[PBE] Sr(IO3)2 (space group C2/c, no. 15): density ρ = 4.51 g/cm³, energy relative to competing phases = 6 meV atom⁻¹, cohesive energy = 3.59 eV atom⁻¹; vs experimental value: Sr(IO3)2 (P-1): density 5.04 g/cm³
[PBE] BeB (space group Pm-3m, no. 221), treated as non-magnetic: average volume per atom = 6.9 Å3/atom
[r2SCAN] VFe4B8 (space group Immm, no. 71): average volume per atom = 7.8 Å3/atom
[HSE06] Ba3WO6 (space group R-3): computed energy band gap = 4.31 eV
[r2SCAN] NiPdF4 (space group P-421m, no. 113): largest atomic magnetic moment = 1.69 μB, saturation magnetisation μ_0M_s = 0.00 T, magnetic energy difference ΔE = E_other − EFM (lowest-energy other order) = -58 meV per magnetic atom
[r2SCAN] LuScO3 (space group R-3): formation energy per atom = -3.81 eV atom⁻¹
[r2SCAN] Dy2Al3Si2 (space group C2/m, no. 12): formation energy per atom = -0.58 eV atom⁻¹
[r²SCAN fit to orders, Monte Carlo] KCrBr3 (space group Pnma, no. 62): TC (energy-mapping method) = 237 K
[r2SCAN] ZrWC2 (space group R-3m, no. 166): formation energy per atom = -0.47 eV atom⁻¹
[a study of an altermagnet's splitting in HSE06 (with r²SCAN+U's k-mesh correction)] Mg4Ni2PtO8 (space group I4/mmm, no. 139): mean altermagnetic spin-splitting energy calculated with the HSE06 hybrid functional = 0.073 eV
[r2SCAN] Th2W2Fe15 (space group R-3m): largest atomic magnetic moment = 2.83 μB, saturation magnetisation μ_0M_s = 1.50 T, magnitude of the spin polarisation of the Fermi-level density of states = 40 %, magnetic energy difference ΔE = E_other − EFM (lowest-energy other order) = 177 meV per magnetic atom
[r²SCAN+U] Li3Co2(PO4)(P2O7) (space group P1): largest atomic magnetic moment = 2.66 μB, saturation magnetisation μ_0M_s = 0.00 T, magnetic energy difference ΔE = E_other − EFM (lowest-energy other order) = -1 meV per magnetic atom
[r²SCAN+rVV10] KAgTe2 (space group I4/mmm, no. 139): average volume per atom = 30.7 Å3/atom
[r2SCAN] Rh6Hg2B (space group P-3m1, no. 164): bulk modulus K = 203 GPa
[PBE] K2BaCl4 (space group I-42d, no. 122): formation energy per atom = -2.25 eV atom⁻¹
[r2SCAN] cubic Rb2KInF6: formation energy per atom = -2.98 eV atom⁻¹
[PBE] Pr2O2Se (space group P-3m1, no. 164): density ρ = 6.41 g/cm³, energy relative to competing phases = -104 meV atom⁻¹; vs experimental value: density 6.65 g/cm³ (hexagonal)
[r²SCAN+rVV10] BaS3 (space group P-421m, no. 113): density ρ = 3.95 g/cm³, energy relative to competing phases = -53 meV atom⁻¹, cohesive energy = 4.18 eV atom⁻¹; vs experimental value: density 3.94 g/cm³
[r²SCAN+rVV10] SrMnZnAs2 (space group P-3m1, no. 164): net magnetization = 0.00 μ_B/atom
[PBE] Ta5IrSi2 (space group I4/mcm, no. 140), treated as non-magnetic: average volume per atom = 16.5 Å3/atom
[PBE] HfCrGe (space group P-62m, no. 189): largest atomic magnetic moment = 1.75 μB, saturation magnetisation μ_0M_s = 0.39 T, magnitude of the spin polarisation of the Fermi-level density of states = 23 %, magnetic energy difference ΔE = E_other − EFM (lowest-energy other order) = 57 meV per magnetic atom
[r²SCAN+rVV10] Ba7O4I6 (space group Cm): net magnetization = 0.00 μ_B/atom
[PBE] Ca3Be2F10 (space group P-1, no. 2): net magnetization = 0.00 μ_B/atom
[HSE06+D3] KSn2Cl5 (space group I4/mcm): formation energy per atom = -1.45 eV atom⁻¹
[PBE] Ta8GeTe (space group P4/nmm, no. 129): density ρ = 14.17 g/cm³, energy relative to competing phases = 76 meV atom⁻¹, cohesive energy = 7.22 eV atom⁻¹, density of states at the Fermi level = 0.85 per eV per atom
[r2SCAN] orthorhombic CsPbBr3 (space group Pnma): formation energy per atom = -1.50 eV atom⁻¹
[r2SCAN] BaNd2ZnS5 (space group I4/mcm, no. 140) (remark: 4f moments left out): net magnetization = 0.00 μ_B/atom
[r2SCAN] KLi6MoO6 (space group R-3m, no. 166) (remark: the magnetic order is undecided): largest atomic magnetic moment = 0.55 μB, saturation magnetisation μ_0M_s = 0.08 T, magnetic energy difference ΔE = E_other − EFM (lowest-energy other order) = 0.0 meV per magnetic atom
[r²SCAN+rVV10] KSb2Cl7 (space group Ima2, no. 46): density ρ = 2.83 g/cm³, cohesive energy = 2.89 eV atom⁻¹
[r2SCAN] ScMn6Zn2Ge4 (space group P6/mmm, no. 191): average volume per atom = 14.7 Å3/atom
[r²SCAN+rVV10] Tl2GeTe5 (space group I4/mcm, no. 140): net magnetization = 0.00 μ_B/atom
[r2SCAN] CsCaSbSe4 (space group P21, no. 4): density ρ = 4.18 g/cm³, energy relative to competing phases = 38 meV atom⁻¹, cohesive energy = 3.32 eV atom⁻¹